First-principles data

With r2SCAN with HSE06 band edges, we obtain for an Al dopant on a Ti site in orthorhombic Ti$_3$O$_3$N$_2$ [Cmcm] (direct coordinates 0 0.2 0.25, Wyckoff symbol 4c) (remark: further charges may be stable) a (0/-) level relative to the valence band maximum of 0.09 eV and a (0/-) level's depth below the conduction band minimum of 2.65 eV.